Relaxed structures from a DFT study of these cases:
- H2 adsorbed on a full inhibitor layer of butanoic acid (bound by nPrCOOH + OH* → C4H7O2* + H2O; 4.5 per nm²) on amorphous Al2O3 with 7.2 OH per nm²
- the reaction C4H7O2* + H2 → nPrCOOH + H* at a full inhibitor layer of butanoic acid (bound by nPrCOOH + OH* → C4H7O2* + H2O; 4.5 per nm²) on amorphous Al2O3 with 7.2 OH per nm²

They can include metastable forms and reference structures, such as a clean host or a free molecule. Learned potentials proposed many of the starting structures, and made any amorphous part.

A slab (Al36C20H46O66), relaxed in r2SCAN+rVV10 with the first 52 atoms held:
168
Lattice="10.3634 0 0 -0.0736 10.699 0 0 0 32.5" pbc="T T F"
H 0.559 4.656 6
H 9.607 0.713 6.199
H 5.632 10.403 6.731
O 0.467 5.129 6.829
O 9.748 10.666 6.761
H 9.216 6.821 7.071
O 5.081 10.394 7.52
H 5.85 3.325 7.611
H 1.074 0.032 7.696
O 8.667 6.339 7.703
O 9.895 2.857 7.856
O 7.309 9.059 7.923
O 7.394 1.112 8.008
O 5.21 2.731 8.013
O 2.407 3.369 8.13
Al 9.449 4.684 8.081
Al 1.776 5.05 8.104
O 2.843 6.349 8.106
Al 8.641 10.293 8.097
O 1.708 0.529 8.281
Al 1.059 2.227 8.485
Al 5.694 1.061 8.626
O 7.882 4.029 8.639
O 9.609 8.793 8.656
Al 8.473 2.212 8.85
Al 5.698 9.097 8.78
Al 8.071 7.672 8.858
O 3.776 9.044 9.201
Al 3.864 3.176 9.336
O 0.419 4.942 9.326
O 9.387 0.712 9.424
Al 3.141 7.388 9.432
O 4.031 1.361 9.509
O 6.329 7.542 9.528
Al 2.936 10.63 9.5
O 5.972 10.427 9.972
Al 6.879 4.149 10.114
O 0.801 2.328 10.245
O 5.134 4.168 10.174
Al 10.305 8.272 10.16
O 1.593 7.613 10.329
O 9.011 7.104 10.36
O 7.605 2.534 10.503
O 2.728 4.054 10.619
Al 0.226 0.58 10.739
O 4.096 6.629 10.674
Al 0.954 4.024 10.781
O 1.936 10.629 10.955
O 7.274 5.504 11.122
Al 5.875 6.843 11.183
O 9.971 9.604 11.252
Al 4.009 4.947 11.604
Al 5.94 10.119 11.644
Al 8.879 5.95 11.718
O 10.063 4.579 11.954
Al 8.053 1.814 12.101
Al 1.983 7.261 12.066
O 6.401 8.419 12.173
O 9.773 1.307 12.261
O 4.415 10.495 12.473
O 6.961 0.519 12.58
O 2.475 5.644 12.576
O 5.237 5.965 12.615
O 0.267 7.451 12.663
Al 2.556 10.389 12.692
O 4.49 3.582 12.757
Al 10.084 9.165 12.904
O 2.74 8.511 13.038
O 2.303 1.469 13.165
O 7.604 3.129 13.163
O 0.878 10.241 13.55
O 8.628 5.969 13.552
Al 3.484 2.554 13.737
Al 5.991 3.313 13.736
Al 0.466 1.233 13.816
Al 9.71 4.389 13.798
Al 7.078 8.441 13.842
O 8.82 8.638 14.001
Al 5.227 0.179 14.064
O 0.232 2.926 14.348
Al 2.28 5.419 14.323
Al 5.145 6.131 14.315
Al 10.006 7.075 14.431
O 5.026 1.885 14.451
O 0.578 5.545 14.547
H 1.624 3.363 14.775
O 2.595 3.721 14.778
O 6.523 7.099 14.811
O 6.479 9.876 14.752
O 3.574 10.127 14.796
O 5.988 4.658 14.891
O 3.518 6.595 14.85
Al 2.795 8.348 14.902
O 9.134 1.01 15.043
Al 7.563 5.55 15.196
O 0.991 8.105 15.173
O 8.716 4.183 15.334
H 3.088 10.661 15.456
Al 7.826 10.645 15.641
O 1.578 1.031 15.692
Al 9.392 2.625 15.802
O 9.039 6.801 16.013
H 0.716 8.543 16.017
O 6.77 0.945 16.685
O 3.158 8.538 16.685
C 1.375 1.59 16.795
O 8.524 9.591 16.859
O 0.386 2.37 17.019
O 7.504 5.782 17.119
C 8.593 6.409 17.156
O 8.198 2.537 17.277
C 7.12 1.919 17.431
H 3.34 1.424 17.542
H 4.856 4.938 17.494
O 2.206 6.677 17.508
H 5.619 7.829 17.49
O 0.296 9.401 17.458
H 4.139 5.131 17.576
C 2.841 7.716 17.647
C 9.513 9.771 17.691
C 2.321 1.302 17.926
H 0.404 4.998 18.015
H 2.214 0.226 18.117
H 5.263 2.64 18.062
H 10.131 7.336 18.286
C 9.361 6.578 18.411
H 4.487 9.854 18.397
C 6.192 2.308 18.541
C 5.774 8.136 18.526
H 6.71 8.697 18.555
H 9.341 0.839 18.793
H 9.293 4.448 18.81
C 10.038 5.246 18.788
H 6.974 4.264 18.882
H 2.375 3.157 19.007
C 3.301 8.174 19.022
C 4.602 8.968 19.028
C 9.164 10.461 18.99
H 5.93 1.385 19.071
H 5.899 7.228 19.123
C 2.098 2.114 19.191
H 8.659 6.869 19.199
H 8.105 10.29 19.208
H 1.028 2.129 19.419
H 2.477 8.775 19.426
C 6.733 3.379 19.474
H 3.381 7.286 19.655
H 7.675 3.031 19.91
H 0.727 10.208 19.877
H 4.796 9.321 20.048
C 0.372 5.379 20.132
H 1.141 6.152 20.084
H 3.941 1.496 20.155
H 4.8 4.083 20.16
C 10.047 10.075 20.167
C 2.875 1.557 20.375
H 0.855 4.443 20.417
H 9.925 9.008 20.38
H 2.539 0.548 20.627
C 5.751 3.741 20.578
H 10.026 5.644 20.922
H 9.966 1.265 21.218
H 5.54 2.887 21.227
H 6.148 4.542 21.203
H 2.755 2.181 21.262
C 9.807 0.2 21.407
H 8.766 0.072 21.714
H 0.003 10.612 22.248

A slab (Al36C20H46O66), relaxed in r2SCAN+rVV10 with the first 52 atoms held:
168
Lattice="10.3634 0 0 -0.0736 10.699 0 0 0 32.5" pbc="T T F"
H 0.559 4.656 6
H 9.607 0.713 6.199
H 5.632 10.403 6.731
O 0.467 5.129 6.829
O 9.748 10.666 6.761
H 9.216 6.821 7.071
O 5.081 10.394 7.52
H 5.85 3.325 7.611
H 1.074 0.032 7.696
O 8.667 6.339 7.703
O 9.895 2.857 7.856
O 7.309 9.059 7.923
O 7.394 1.112 8.008
O 5.21 2.731 8.013
O 2.407 3.369 8.13
Al 9.449 4.684 8.081
Al 1.776 5.05 8.104
O 2.843 6.349 8.106
Al 8.641 10.293 8.097
O 1.708 0.529 8.281
Al 1.059 2.227 8.485
Al 5.694 1.061 8.626
O 7.882 4.029 8.639
O 9.609 8.793 8.656
Al 8.473 2.212 8.85
Al 5.698 9.097 8.78
Al 8.071 7.672 8.858
O 3.776 9.044 9.201
Al 3.864 3.176 9.336
O 0.419 4.942 9.326
O 9.387 0.712 9.424
Al 3.141 7.388 9.432
O 4.031 1.361 9.509
O 6.329 7.542 9.528
Al 2.936 10.63 9.5
O 5.972 10.427 9.972
Al 6.879 4.149 10.114
O 0.801 2.328 10.245
O 5.134 4.168 10.174
Al 10.305 8.272 10.16
O 1.593 7.613 10.329
O 9.011 7.104 10.36
O 7.605 2.534 10.503
O 2.728 4.054 10.619
Al 0.226 0.58 10.739
O 4.096 6.629 10.674
Al 0.954 4.024 10.781
O 1.936 10.629 10.955
O 7.274 5.504 11.122
Al 5.875 6.843 11.183
O 9.971 9.604 11.252
Al 4.009 4.947 11.604
Al 5.938 10.116 11.641
Al 8.88 5.95 11.718
O 10.064 4.579 11.954
Al 8.049 1.814 12.103
Al 1.984 7.262 12.066
O 6.404 8.42 12.173
O 9.767 1.302 12.264
O 4.412 10.495 12.461
O 6.942 0.528 12.584
O 2.477 5.646 12.577
O 5.237 5.967 12.617
O 0.268 7.451 12.661
Al 2.558 10.389 12.696
O 4.488 3.585 12.757
Al 10.085 9.166 12.903
O 2.741 8.511 13.038
O 2.3 1.471 13.162
O 7.601 3.132 13.163
O 8.629 5.968 13.551
O 0.879 10.24 13.551
Al 3.482 2.555 13.735
Al 5.989 3.318 13.736
Al 0.468 1.231 13.823
Al 9.709 4.389 13.799
Al 7.081 8.442 13.844
Al 5.241 0.189 14.042
O 8.823 8.637 14.001
O 0.226 2.924 14.347
Al 2.282 5.421 14.322
Al 5.145 6.136 14.317
O 5.025 1.889 14.447
Al 10.009 7.075 14.427
O 0.58 5.546 14.546
O 6.479 9.879 14.746
H 1.621 3.364 14.772
O 2.592 3.722 14.772
O 6.527 7.099 14.812
O 3.582 10.132 14.779
O 5.986 4.661 14.895
O 3.519 6.6 14.854
Al 2.8 8.355 14.904
O 9.132 1.004 15.053
Al 7.564 5.553 15.197
O 0.995 8.104 15.174
O 8.714 4.184 15.334
H 3.12 10.657 15.46
Al 7.814 10.647 15.646
O 1.573 1.035 15.688
Al 9.388 2.623 15.804
O 9.044 6.804 16.007
H 0.704 8.571 15.996
O 6.76 0.966 16.672
O 3.148 8.582 16.689
C 1.367 1.59 16.793
O 8.456 9.578 16.883
O 0.381 2.372 17.018
O 7.518 5.782 17.121
C 8.606 6.41 17.152
O 8.2 2.539 17.286
H 4.502 4.566 17.273
C 7.118 1.924 17.433
O 0.248 9.428 17.43
H 3.88 4.929 17.472
O 2.242 6.707 17.536
H 3.328 1.408 17.554
C 2.801 7.79 17.668
C 9.457 9.738 17.705
C 2.304 1.292 17.928
H 0.413 4.988 18.017
H 5.398 7.022 18.031
H 2.186 0.218 18.114
H 5.245 2.575 18.099
H 10.158 7.331 18.265
C 9.383 6.581 18.402
C 6.2 2.292 18.558
H 9.298 4.455 18.817
C 10.049 5.247 18.789
H 9.145 0.721 18.89
H 6.919 4.279 18.859
H 2.342 3.147 19.01
H 3.584 9.307 18.975
C 9.098 10.332 19.048
H 5.99 1.366 19.107
C 5.487 7.336 19.072
C 3.155 8.306 19.052
H 5.95 8.328 19.071
C 2.074 2.102 19.194
H 8.688 6.888 19.191
H 8.075 10.034 19.296
H 1.004 2.106 19.422
C 6.714 3.396 19.467
H 6.171 6.639 19.561
H 2.221 8.373 19.616
H 3.696 6.361 19.771
C 4.13 7.365 19.76
H 0.719 10.232 19.827
H 7.672 3.087 19.899
C 0.385 5.386 20.132
H 1.166 6.148 20.076
H 3.924 1.5 20.157
H 4.765 4.044 20.161
C 10.072 10.008 20.169
C 2.857 1.551 20.378
H 0.856 4.447 20.427
H 10.051 8.931 20.368
H 2.528 0.541 20.632
C 5.729 3.74 20.575
H 4.24 7.677 20.804
H 10.043 5.669 20.919
H 5.554 2.889 21.238
H 6.102 4.564 21.186
H 9.896 1.163 21.262
H 2.734 2.177 21.264
C 9.833 0.086 21.439
H 8.751 10.568 21.8
H 0.095 10.538 22.24

A slab (Al36C20H44O66), relaxed in r2SCAN+rVV10 with the first 52 atoms held:
166
Lattice="10.3634 0 0 -0.0736 10.699 0 0 0 32.5" pbc="T T F"
H 0.559 4.656 6
H 9.607 0.713 6.199
H 5.632 10.403 6.731
O 0.467 5.129 6.829
O 9.748 10.666 6.761
H 9.216 6.821 7.071
O 5.081 10.394 7.52
H 5.85 3.325 7.611
H 1.074 0.032 7.696
O 8.667 6.339 7.703
O 9.895 2.857 7.856
O 7.309 9.059 7.923
O 7.394 1.112 8.008
O 5.21 2.731 8.013
O 2.407 3.369 8.13
Al 9.449 4.684 8.081
Al 1.776 5.05 8.104
O 2.843 6.349 8.106
Al 8.641 10.293 8.097
O 1.708 0.529 8.281
Al 1.059 2.227 8.485
Al 5.694 1.061 8.626
O 7.882 4.029 8.639
O 9.609 8.793 8.656
Al 8.473 2.212 8.85
Al 5.698 9.097 8.78
Al 8.071 7.672 8.858
O 3.776 9.044 9.201
Al 3.864 3.176 9.336
O 0.419 4.942 9.326
O 9.387 0.712 9.424
Al 3.141 7.388 9.432
O 4.031 1.361 9.509
O 6.329 7.542 9.528
Al 2.936 10.63 9.5
O 5.972 10.427 9.972
Al 6.879 4.149 10.114
O 0.801 2.328 10.245
O 5.134 4.168 10.174
Al 10.305 8.272 10.16
O 1.593 7.613 10.329
O 9.011 7.104 10.36
O 7.605 2.534 10.503
O 2.728 4.054 10.619
Al 0.226 0.58 10.739
O 4.096 6.629 10.674
Al 0.954 4.024 10.781
O 1.936 10.629 10.955
O 7.274 5.504 11.122
Al 5.875 6.843 11.183
O 9.971 9.604 11.252
Al 4.009 4.947 11.604
Al 5.942 10.109 11.637
Al 8.875 5.952 11.72
O 10.057 4.58 11.95
Al 8.042 1.816 12.105
Al 1.984 7.267 12.06
O 6.418 8.423 12.179
O 9.758 1.296 12.262
O 4.417 10.497 12.443
O 2.451 5.635 12.535
O 6.926 0.534 12.595
O 5.228 5.977 12.633
O 0.278 7.46 12.677
Al 2.566 10.388 12.706
O 4.482 3.591 12.752
Al 10.082 9.169 12.904
O 2.751 8.508 13.029
O 2.289 1.474 13.151
O 7.597 3.139 13.158
O 8.631 5.976 13.553
O 0.878 10.234 13.56
Al 3.48 2.549 13.72
Al 5.984 3.333 13.73
Al 0.461 1.229 13.815
Al 9.698 4.393 13.791
Al 7.088 8.446 13.859
Al 5.266 0.205 14.015
O 8.834 8.635 14.016
O 0.227 2.929 14.331
Al 2.268 5.396 14.266
Al 5.132 6.139 14.349
O 5.026 1.898 14.431
Al 10.018 7.083 14.443
O 0.578 5.543 14.548
O 3.561 10.165 14.725
H 1.612 3.353 14.751
O 2.585 3.712 14.757
O 3.475 6.572 14.815
O 6.527 7.101 14.815
O 6.487 9.889 14.76
O 5.984 4.66 14.904
Al 2.83 8.342 14.888
O 9.135 1.016 15.048
Al 7.559 5.562 15.203
O 1.035 8.08 15.224
O 8.713 4.186 15.326
H 3.095 10.681 15.411
O 1.562 1.034 15.687
Al 7.81 10.68 15.67
Al 9.409 2.634 15.799
O 9.045 6.799 16.027
H 0.743 8.547 16.049
O 6.726 1.038 16.627
O 3.265 8.569 16.631
C 1.384 1.612 16.785
O 8.495 9.633 16.899
O 0.423 2.431 17.003
O 7.541 5.738 17.141
C 8.638 6.343 17.164
C 7.058 2.083 17.281
O 8.234 2.527 17.267
H 5.699 3.633 17.362
H 1.006 6.693 17.407
O 4.505 6.876 17.45
H 3.325 1.227 17.514
O 0.252 9.307 17.497
C 3.927 7.947 17.57
H 0.574 5.018 17.718
C 9.505 9.785 17.711
C 2.31 1.285 17.92
C 6.013 2.826 18.042
C 0.559 6.026 18.146
H 2.056 0.252 18.192
H 5.147 2.18 18.19
C 9.47 6.452 18.391
H 9.6 0.916 18.736
H 9.455 7.49 18.733
H 4.264 9.734 18.657
H 6.467 7.631 18.833
H 2.613 3.197 18.856
C 3.908 8.721 18.88
C 9.237 10.581 18.968
C 2.236 2.205 19.128
H 5.387 5.273 19.138
H 7.475 3.915 19.153
H 2.416 5.817 19.233
H 8.995 5.843 19.162
H 2.853 8.836 19.152
H 8.161 10.601 19.153
C 6.51 3.444 19.346
H 1.188 2.349 19.403
C 1.37 6.058 19.433
H 6.547 9.194 19.658
C 6.216 8.156 19.756
C 5.529 4.48 19.875
H 1.337 7.052 19.888
H 0.7 10.031 19.947
C 4.714 8.101 20.009
H 4.069 1.502 20.075
H 6.68 2.652 20.084
H 4.553 4.036 20.086
H 4.401 7.063 20.143
H 0.987 5.342 20.164
C 10.001 10.097 20.193
C 3.012 1.648 20.315
H 9.68 9.08 20.442
H 2.613 0.678 20.622
H 6.778 7.702 20.576
H 5.893 4.931 20.801
H 4.477 8.625 20.941
H 10.201 1.327 21.174
H 2.96 2.319 21.175
C 9.86 0.312 21.391
H 8.801 0.369 21.656
H -0.033 10.654 22.266

A slab (Al36C20H44O66), relaxed in r2SCAN+rVV10 with the first 52 atoms held:
166
Lattice="10.3634 0 0 -0.0736 10.699 0 0 0 32.5" pbc="T T F"
H 0.559 4.656 6
H 9.607 0.713 6.199
H 5.632 10.403 6.731
O 0.467 5.129 6.829
O 9.748 10.666 6.761
H 9.216 6.821 7.071
O 5.081 10.394 7.52
H 5.85 3.325 7.611
H 1.074 0.032 7.696
O 8.667 6.339 7.703
O 9.895 2.857 7.856
O 7.309 9.059 7.923
O 7.394 1.112 8.008
O 5.21 2.731 8.013
O 2.407 3.369 8.13
Al 9.449 4.684 8.081
Al 1.776 5.05 8.104
O 2.843 6.349 8.106
Al 8.641 10.293 8.097
O 1.708 0.529 8.281
Al 1.059 2.227 8.485
Al 5.694 1.061 8.626
O 7.882 4.029 8.639
O 9.609 8.793 8.656
Al 8.473 2.212 8.85
Al 5.698 9.097 8.78
Al 8.071 7.672 8.858
O 3.776 9.044 9.201
Al 3.864 3.176 9.336
O 0.419 4.942 9.326
O 9.387 0.712 9.424
Al 3.141 7.388 9.432
O 4.031 1.361 9.509
O 6.329 7.542 9.528
Al 2.936 10.63 9.5
O 5.972 10.427 9.972
Al 6.879 4.149 10.114
O 0.801 2.328 10.245
O 5.134 4.168 10.174
Al 10.305 8.272 10.16
O 1.593 7.613 10.329
O 9.011 7.104 10.36
O 7.605 2.534 10.503
O 2.728 4.054 10.619
Al 0.226 0.58 10.739
O 4.096 6.629 10.674
Al 0.954 4.024 10.781
O 1.936 10.629 10.955
O 7.274 5.504 11.122
Al 5.875 6.843 11.183
O 9.971 9.604 11.252
Al 4.009 4.947 11.604
Al 5.94 10.12 11.646
Al 8.879 5.949 11.718
O 10.064 4.578 11.955
Al 8.054 1.814 12.101
Al 1.983 7.26 12.067
O 6.398 8.418 12.172
O 9.774 1.309 12.262
O 4.415 10.494 12.477
O 6.967 0.516 12.576
O 2.475 5.643 12.578
O 5.24 5.961 12.613
O 0.267 7.45 12.663
Al 2.554 10.387 12.695
O 4.485 3.582 12.754
Al 10.081 9.164 12.903
O 2.739 8.509 13.04
O 2.298 1.467 13.167
O 7.599 3.129 13.161
O 8.629 5.966 13.552
O 0.875 10.239 13.551
Al 3.479 2.554 13.732
Al 5.986 3.313 13.73
Al 0.463 1.231 13.821
Al 9.714 4.388 13.8
Al 7.078 8.442 13.841
O 8.82 8.636 14
Al 5.217 0.177 14.071
Al 2.283 5.418 14.326
Al 5.146 6.131 14.311
O 5.019 1.887 14.445
O 0.236 2.926 14.356
Al 10.007 7.074 14.431
O 0.581 5.545 14.547
O 6.474 9.874 14.749
H 1.625 3.362 14.779
O 2.598 3.72 14.779
O 3.523 6.594 14.845
O 6.526 7.096 14.806
O 3.563 10.129 14.798
O 5.983 4.655 14.896
Al 2.794 8.345 14.906
O 9.133 1.013 15.041
Al 7.564 5.549 15.193
O 0.991 8.101 15.179
O 8.717 4.182 15.332
H 3.065 10.666 15.448
Al 7.815 10.657 15.638
O 1.565 1.021 15.691
Al 9.396 2.623 15.812
O 9.043 6.802 16.013
H 0.709 8.544 16.018
O 6.73 0.992 16.613
O 3.158 8.527 16.686
C 1.364 1.567 16.802
O 8.49 9.61 16.87
O 0.381 2.353 17.033
O 7.503 5.786 17.113
C 8.594 6.408 17.153
C 7.022 2.035 17.286
O 8.169 2.545 17.264
H 5.367 3.264 17.332
H 3.326 1.365 17.531
O 2.302 6.612 17.496
H 5.626 7.806 17.508
O 0.263 9.392 17.457
C 2.88 7.682 17.643
C 9.486 9.775 17.698
C 2.31 1.252 17.925
H 0.414 5.001 17.989
H 2.189 0.176 18.101
C 5.925 2.674 18.076
H 10.124 7.338 18.29
H 5.246 1.886 18.406
C 9.363 6.57 18.409
H 4.488 9.849 18.396
C 5.785 8.139 18.536
H 6.713 8.714 18.541
H 9.32 0.84 18.8
H 7.137 4.251 18.842
H 9.32 4.435 18.807
C 10.056 5.242 18.773
H 2.39 3.095 19.022
H 4.748 4.993 18.997
C 3.311 8.161 19.02
C 4.607 8.965 19.03
C 9.148 10.463 18.999
C 2.114 2.052 19.202
C 6.371 3.575 19.218
H 8.662 6.848 19.202
H 5.93 7.249 19.153
H 8.091 10.293 19.224
H 2.477 8.765 19.4
H 1.049 2.065 19.451
H 3.388 7.284 19.667
C 5.212 4.388 19.781
H 0.718 10.205 19.872
H 6.832 2.966 20.005
H 1.176 6.155 20.045
H 4.795 9.323 20.049
C 0.41 5.381 20.106
H 3.979 1.443 20.152
H 4.438 3.749 20.21
C 10.039 10.072 20.168
C 2.91 1.48 20.369
H 0.901 4.447 20.384
H 9.918 9.004 20.378
H 2.595 0.459 20.597
H 5.556 5.064 20.567
H 10.076 5.644 20.906
H 9.961 1.257 21.229
H 2.776 2.08 21.272
C 9.81 0.19 21.415
H 8.773 0.056 21.733
H 0.017 10.601 22.247

A slab (Al36C16H38O64), relaxed in r2SCAN+rVV10 with the first 52 atoms held:
154
Lattice="10.3634 0 0 -0.0736 10.699 0 0 0 32.5" pbc="T T F"
H 0.559 4.656 6
H 9.607 0.713 6.199
H 5.632 10.403 6.731
O 0.467 5.129 6.829
O 9.748 10.666 6.761
H 9.216 6.821 7.071
O 5.081 10.394 7.52
H 5.85 3.325 7.611
H 1.074 0.032 7.696
O 8.667 6.339 7.703
O 9.895 2.857 7.856
O 7.309 9.059 7.923
O 7.394 1.112 8.008
O 5.21 2.731 8.013
O 2.407 3.369 8.13
Al 9.449 4.684 8.081
Al 1.776 5.05 8.104
O 2.843 6.349 8.106
Al 8.641 10.293 8.097
O 1.708 0.529 8.281
Al 1.059 2.227 8.485
Al 5.694 1.061 8.626
O 7.882 4.029 8.639
O 9.609 8.793 8.656
Al 8.473 2.212 8.85
Al 5.698 9.097 8.78
Al 8.071 7.672 8.858
O 3.776 9.044 9.201
Al 3.864 3.176 9.336
O 0.419 4.942 9.326
O 9.387 0.712 9.424
Al 3.141 7.388 9.432
O 4.031 1.361 9.509
O 6.329 7.542 9.528
Al 2.936 10.63 9.5
O 5.972 10.427 9.972
Al 6.879 4.149 10.114
O 0.801 2.328 10.245
O 5.134 4.168 10.174
Al 10.305 8.272 10.16
O 1.593 7.613 10.329
O 9.011 7.104 10.36
O 7.605 2.534 10.503
O 2.728 4.054 10.619
Al 0.226 0.58 10.739
O 4.096 6.629 10.674
Al 0.954 4.024 10.781
O 1.936 10.629 10.955
O 7.274 5.504 11.122
Al 5.875 6.843 11.183
O 9.971 9.604 11.252
Al 4.009 4.947 11.604
Al 8.874 5.954 11.735
Al 5.974 10.12 11.68
O 10.085 4.592 11.96
Al 1.957 7.232 12.037
Al 8.082 1.804 12.089
O 6.451 8.401 12.171
O 9.824 1.334 12.256
O 7.18 0.394 12.496
O 2.492 5.648 12.595
O 5.227 5.972 12.633
Al 2.544 10.385 12.624
O 4.451 10.493 12.614
O 4.487 3.549 12.739
O 0.279 7.458 12.698
O 2.746 8.539 12.867
Al 10.066 9.172 12.902
O 2.322 1.42 13.168
O 7.564 3.08 13.172
O 8.695 5.949 13.585
O 0.894 10.213 13.552
Al 3.507 2.506 13.719
Al 5.965 3.312 13.75
Al 0.474 1.211 13.802
Al 9.784 4.408 13.806
Al 7.093 8.468 13.869
O 8.868 8.659 14.071
Al 5.106 0.07 14.289
O 0.304 2.925 14.327
Al 2.326 5.334 14.327
Al 5.175 6.32 14.33
H 4.775 8.178 14.252
O 5.007 1.837 14.477
Al 10.124 7.107 14.496
O 0.637 5.538 14.581
Al 3.109 8.244 14.601
H 1.632 3.297 14.732
O 2.62 3.647 14.774
O 6.712 7.059 14.831
O 6.529 9.922 14.795
O 5.971 4.69 14.875
O 9.248 1.015 15.04
O 3.493 6.448 15.009
Al 7.58 5.477 15.126
O 3.549 9.997 15.135
O 1.323 8.061 15.195
O 8.77 4.147 15.318
H 2.822 10.598 15.457
Al 7.898 10.693 15.631
O 1.644 0.998 15.686
Al 9.514 2.624 15.81
H 1.011 8.663 15.905
O 9.39 6.953 16.178
O 6.825 1.124 16.555
C 1.507 1.609 16.773
O 0.553 2.427 16.995
O 7.681 5.829 16.988
O 8.496 9.724 16.97
C 7.179 2.128 17.249
H 5.821 3.669 17.192
C 8.748 6.477 17.162
O 8.382 2.499 17.314
O 0.335 9.544 17.338
H 3.498 1.46 17.425
C 9.566 9.822 17.714
C 2.502 1.352 17.868
C 6.128 2.927 17.946
H 0.762 5.548 17.958
H 2.402 0.286 18.104
H 5.259 2.293 18.122
C 9.329 6.593 18.531
H 9.873 4.497 18.593
H 9.837 7.551 18.633
C -0.005 5.467 18.734
H 2.569 3.251 18.856
H 5.466 5.457 18.88
H 9.198 0.704 19.009
H 7.549 4.12 19.004
C 2.338 2.211 19.11
C 9.294 10.323 19.117
C 6.589 3.645 19.209
H 8.529 6.514 19.27
H 1.286 2.204 19.41
H 8.338 9.906 19.448
C 5.58 4.694 19.653
H 0.987 10.394 19.699
H 4.598 4.254 19.841
H 4.269 1.734 20.001
H 6.757 2.911 20.006
C 0.627 5.55 20.116
C 0.037 10.07 20.127
C 3.209 1.738 20.266
H 1.352 4.748 20.266
H 1.146 6.501 20.253
H 0.138 8.994 20.301
H 2.944 0.719 20.562
H 5.901 5.189 20.572
H 10.233 5.466 20.9
H 3.09 2.379 21.141
H 10.159 1.17 21.296
C 10.22 0.088 21.446
H 9.206 10.465 21.898
H 0.581 10.595 22.165

A slab (Al36C16H38O64), relaxed in r2SCAN+rVV10 with the first 52 atoms held:
154
Lattice="10.3634 0 0 -0.0736 10.699 0 0 0 32.5" pbc="T T F"
H 0.559 4.656 6
H 9.607 0.713 6.198
H 5.632 10.403 6.731
O 0.467 5.129 6.828
O 9.748 10.666 6.761
H 9.216 6.821 7.071
O 5.081 10.394 7.52
H 5.85 3.325 7.611
H 1.074 0.032 7.696
O 8.667 6.339 7.703
O 9.895 2.857 7.856
O 7.309 9.059 7.923
O 7.394 1.112 8.008
O 5.21 2.731 8.013
O 2.407 3.369 8.13
Al 9.449 4.684 8.081
Al 1.776 5.05 8.104
O 2.843 6.349 8.106
Al 8.641 10.293 8.097
O 1.708 0.529 8.281
Al 1.059 2.227 8.485
Al 5.694 1.061 8.626
O 7.882 4.029 8.639
O 9.609 8.793 8.656
Al 8.473 2.212 8.85
Al 5.698 9.097 8.78
Al 8.071 7.672 8.858
O 3.776 9.044 9.201
Al 3.864 3.176 9.336
O 0.419 4.942 9.326
O 9.387 0.712 9.424
Al 3.141 7.388 9.432
O 4.031 1.361 9.509
O 6.329 7.542 9.528
Al 2.936 10.63 9.5
O 5.972 10.427 9.972
Al 6.879 4.149 10.114
O 0.801 2.328 10.245
O 5.134 4.168 10.174
Al 10.305 8.272 10.16
O 1.593 7.613 10.329
O 9.011 7.104 10.36
O 7.605 2.534 10.503
O 2.728 4.054 10.619
Al 0.226 0.58 10.739
O 4.096 6.629 10.674
Al 0.954 4.024 10.781
O 1.936 10.629 10.955
O 7.274 5.504 11.122
Al 5.875 6.843 11.183
O 9.971 9.604 11.252
Al 4.009 4.947 11.604
Al 8.874 5.954 11.735
Al 5.973 10.12 11.681
O 10.085 4.592 11.96
Al 1.957 7.232 12.036
Al 8.082 1.804 12.088
O 6.45 8.401 12.171
O 9.823 1.335 12.255
O 7.18 0.394 12.496
O 2.491 5.648 12.594
O 5.227 5.972 12.633
Al 2.543 10.385 12.624
O 4.45 10.494 12.614
O 4.486 3.549 12.739
O 0.279 7.458 12.698
O 2.746 8.54 12.867
Al 10.065 9.173 12.902
O 2.321 1.42 13.168
O 7.563 3.08 13.171
O 8.695 5.95 13.585
O 0.893 10.213 13.552
Al 3.507 2.505 13.719
Al 5.964 3.312 13.75
Al 0.473 1.211 13.802
Al 9.784 4.409 13.806
Al 7.093 8.468 13.868
O 8.867 8.659 14.071
Al 5.106 0.071 14.289
O 0.303 2.925 14.328
Al 2.326 5.335 14.327
Al 5.175 6.32 14.33
H 4.774 8.178 14.252
O 5.007 1.837 14.477
Al 10.124 7.107 14.496
O 0.637 5.538 14.581
Al 3.109 8.244 14.601
H 1.634 3.297 14.735
O 2.621 3.647 14.775
O 6.712 7.059 14.83
O 6.529 9.922 14.795
O 5.97 4.69 14.875
O 9.248 1.015 15.04
O 3.493 6.448 15.008
Al 7.58 5.477 15.125
O 3.549 9.997 15.135
O 1.324 8.061 15.195
O 8.77 4.147 15.317
H 2.823 10.598 15.459
Al 7.898 10.693 15.631
O 1.645 1 15.689
Al 9.513 2.625 15.81
H 1.011 8.661 15.906
O 9.393 6.954 16.18
O 6.824 1.122 16.556
C 1.505 1.611 16.776
O 0.55 2.428 16.996
O 7.681 5.832 16.985
O 8.499 9.723 16.969
C 7.177 2.128 17.249
H 5.808 3.659 17.191
C 8.747 6.48 17.161
O 8.379 2.502 17.313
O 0.337 9.542 17.341
H 3.494 1.464 17.435
C 9.568 9.823 17.714
C 2.497 1.354 17.874
C 6.124 2.923 17.948
H 0.748 5.528 17.981
H 2.398 0.288 18.11
H 5.26 2.284 18.131
C 9.323 6.598 18.533
H 9.839 4.494 18.604
H 9.843 7.549 18.632
C -0.028 5.459 18.749
H 2.557 3.254 18.864
H 5.454 5.456 18.874
H 9.214 0.715 19.001
H 7.543 4.128 18.994
C 2.327 2.213 19.116
C 9.294 10.331 19.114
C 6.586 3.649 19.205
H 8.518 6.532 19.268
H 1.274 2.204 19.412
H 8.331 9.929 19.441
C 5.575 4.697 19.65
H 0.985 10.374 19.707
H 4.596 4.253 19.844
H 4.255 1.742 20.016
H 6.761 2.921 20.005
C 0.589 5.536 20.138
C 0.028 10.068 20.132
C 3.194 1.741 20.276
H 1.3 4.724 20.298
H 1.121 6.48 20.278
H 0.111 8.992 20.312
H 2.932 0.722 20.569
H 5.9 5.197 20.564
H 10.185 5.466 20.913
H 3.069 2.382 21.151
H 10.172 1.179 21.288
C 10.214 0.098 21.444
H 9.19 10.493 21.891
H 0.566 10.595 22.171
